Computed values

Si-I(001), H-capped slab of thickness 16.3 Å / PBEsol / E_vac − E_VBM: 4.84 eV
SnSSe in P2/m, two-dimensional (2D) nanosheet, 2 monolayers / PBEsol+D3 / E_vac − E_VBM: 6.00 eV